Computed values

[HSE06] diamond cubic Si (space group Fd-3m), vacancy of Si next to interstitial Li, charge +1, spin 1, about C3v symmetry, nucleus: Li with 3 Si at 2.48 to 2.49 Å, part of the defect, 2.48 Å from the atom with the most spin: smallest-magnitude principal value of the ⁷Li hyperfine tensor = 21.0 MHz, ⁷Li A-tensor eigenvalue with the second-largest absolute value = 29.3 MHz, ⁷Li principal hyperfine coupling constant of largest magnitude = 29.3 MHz